Calculated properties

Task: estimate the MACE-MPA-0+D3(BJ) (machine-learned potential) result for CdV<sub>2</sub>O<sub>6</sub> (cadmium metavanadate) [Amm2, No. 38].
Answer: isotropic shear modulus μ (Hill approximation) 12.68 GPa, Young's modulus (Voigt–Reuss–Hill average) 35.22 GPa, Hill-averaged Poisson ratio 0.389, polycrystalline longitudinal sound velocity 4.628 km s⁻¹, shear sound speed (polycrystalline) 1.972 km s⁻¹ and Debye characteristic temperature from elastic data 255.3 K

Task: estimate the DFT-LDA result for Ba2TlPCl2 [P-6m2] (+4.5% biaxial strain in the (0001) plane) (remark: doubtful: the gap is so narrow that the bands may be inverted).
Answer: average electron effective mass 0.25 mₑ

Task: estimate the DFT (PBEsol) result for Mn3SnGe2 [P6/mmm].
Answer: DOS near E<sub>F</sub> (about ±0.2 eV) 0.493 states/eV per atom, spin polarization ratio near the Fermi energy -15.35 %, largest local spin magnetic moment μ<sub>spin</sub> 1.990 μB, magnetocrystalline anisotropy K per atom (K > 0 for an easy axis) 0.071 meV per atom, volumetric magnetocrystalline anisotropy K<sub>mc</sub> (positive for easy axis, negative for easy plane) 0.734 MJ/m³ and orbital moment m<sub>orb</sub> of the most strongly magnetic element 0.027 μB

Task: estimate the HSE06 hybrid DFT result for Li9NO3 [Pm-3m].
Answer: D<sub>calc</sub> 1.965 g/cm^3, avg. NN distance r<sub>NN</sub> 1.970 angstrom, a-axis lattice constant 4.720 angstrom and average distance from the O site to its 10 nearest neighbors 2.147 angstrom

Q: What does r2SCAN meta-GGA give for Ga<sub>3</sub>Ru<sub>8</sub>V<sub>4</sub>Si [Pmmm, No. 47] (under uniaxial strain of -2% in the [010] direction)?
A: The maximum distance from Si to its first-shell neighbors is 2.559 angstrom and the average transverse strain is 0.610 %.

Task: estimate the DFT-LDA result for GeC (germanium carbide) [R3m, No. 160] (remark: doubtful: it includes the strain energy of another functional's geometry).
Answer: formation energy from the elements 0.43 eV/atom

Task: estimate the DFT (PBEsol) result for Pd<sub>9</sub>MnTa<sub>2</sub> [P4/mmm, No. 123].
Answer: shear sound speed (polycrystalline) 2.737 km s⁻¹ and Debye characteristic temperature from elastic data 370.8 K

Q: What does MACE-MPA-0 (machine-learned potential) give for NiCo<sub>3</sub>Fe [Pmm2, No. 25] (remark: not the ground state)?
A: The mean atomic volume is 11.2 Å³ per atom.

Q: What does PET-MAD-S 1.6 (machine-learned potential) give for Cd3SnS3Se [P4/mmm]?
A: The bulk modulus is 66 GPa.

Q: What does r²SCAN+rVV10 give for MnLiTl<sub>2</sub>H<sub>6</sub> [P-3m1, No. 164]?
A: The magnetization M is 0.20 Bohr magnetons per atom.

Task: estimate the MACE-MPA-0 (machine-learned potential) result for Pd<sub>2</sub>Co<sub>3</sub>Ge<sub>3</sub> [P3m1, No. 156].
Answer: elastic tensor component C<sub>44</sub> 36.39 GPa, Hill-averaged Poisson ratio 0.377, polycrystalline longitudinal sound velocity 4.289 km s⁻¹, shear sound speed (polycrystalline) 1.903 km s⁻¹ and Debye characteristic temperature from elastic data 267.3 K

Q: What does DFT-LDA give for HfSeBr<sub>2</sub> [R3m, No. 160] (remark: doubtful: it relaxed to a cell whose proportions differ from the given one's by over 8%)?
A: The minimum optical phonon frequency ω<sub>min</sub> at the Γ point (imaginary modes negative) is 90.97 1/cm.